{"formula": "OH-terminated m-HfO2(-111) (terminal OH: 2.3 nm⁻², bridging OH: 2.3 nm⁻²)", "case": "Hf atom (in C4H13HfN2; bonded to H and 2 N, and to 2 O of the surface) of the adsorbed product of the step O-Hf(NMe2)3* → O-HfH(NMe2)2* + MeN=CH2 (earlier: Hf(NMe2)4 binds at O-H and loses NMe2 as HNMe2), surface concentration Γ = 0.76 nm⁻²", "xc": "HSE06 ΔSCF on r²SCAN+rVV10 geometries", "remark": "its lab check passed, but had no case like this; its calibration, in a metal, may not carry over; the product may have lower forms; less sure for a transition metal in a compound", "binding energy E_b of the hafnium 4f7/2 level with respect to the vacuum level of the surface without adsorbates (calibrated to one measured line) [eV]": 20.55}